Calculated properties

At the r2SCAN level, Pt_Si in A15 trimolybdenum silicide (sublattice concentration 1/8) shows an energy of substitution of 0.80 eV.

According to HSE06, Ba substituting for La in CsRbLa2O4 in P-6m2 (1 in 8) (remark: doubtful: it includes the strain energy of another functional's geometry) has an energy of substitution of 5.08 eV.

At the LAK level, Ga_C in NaHCN₂ in Pbcm (sublattice concentration 1/8) (remark: doubtful: it includes the strain energy of another functional's geometry) shows an energy of substitution of 3.85 eV.

According to PBEsol, Sr substituting for Ba in tetragonal BaTiO3 in P4mm (1 in 8) has an energy of substitution of -0.10 eV.

According to vdW-DF-cx, Si substituting for Al in Ca5Ag2Al in Fmmm (1 in 4) (remark: doubtful: it includes the strain energy of another functional's geometry) has an energy of substitution of -0.54 eV.

According to MACE-MPA-0 (machine-learned potential), S_N in Sc₃AlN₂ in P6₃/mmc (sublattice concentration 1/16) has an energy of substitution of 1.33 eV.

According to MS-PBEl, Ta_Cu in delafossite ScCuO₂ in R3̄m (sublattice concentration 1/7) (remark: doubtful: it includes the strain energy of another functional's geometry) has an energy of substitution of 1.10 eV.

At the optB88-vdW level, Bi_Sb in CaCu₂Sb₂O₄Se₂ in C2/m (sublattice concentration 1/8) (remark: doubtful: it includes the strain energy of another functional's geometry) shows an energy of substitution of 0.29 eV.

According to PBEsol, Pb substituting for In in In2SnO5 in Cmcm (1 in 8) has an energy of substitution of 2.11 eV.

According to HSE06, Pt_Ag (10-fold site) in SrAgO₂ in C2/m (sublattice concentration 1/6) (remark: doubtful: it includes the strain energy of another functional's geometry) has an energy of substitution of -1.18 eV.

At the HSE06 level, Co_Cu (site 2 of 2) in MgCu₂Zn₁₀ in P1̄ (sublattice concentration 1/4) shows an energy of substitution of 0.74 eV.

According to vdW-DF-C09, Ag substituting for Bi in tetragonal scheelite BiVO4 in I41/a (1 in 4) has an energy of substitution of 5.13 eV.

At the PBEsol level, As_Si in Ti₅Ge₂Si in Fmmm (sublattice concentration 1/4) shows an energy of substitution of -0.72 eV.

At the TM level, Mg_Fe in L12 FePt₃ in Pm3̄m (sublattice concentration 1/8) (remark: not the ground state; doubtful: it includes the strain energy of another functional's geometry) shows an energy of substitution of -1.56 eV.

According to r2SCAN, Si_Be in B3 beryllium monosulfide (sublattice concentration 1/27) has an energy of substitution of 5.27 eV.

According to PET-OMat-S (machine-learned potential), Zr substituting for Y (next to 3 As, 2 Bi and 1 Se) in Y4BiAs2Se in P2/m (1 in 16) has an energy of substitution of 1.23 eV.